DFT results

Compound, Space group, Method, Electron density of states mass [m_e], Effective density of conduction states at 300 K [per cm³], Distance to the next conduction band [eV], Hole mass [m_e], Hole density of states mass [m_e], Effective density of valence states at 300 K [per cm³]
HfZnMgO₄, #74, r²SCAN, 0.40, 6.4e+18, 0.79, 2.2, 6.0, 3.7e+20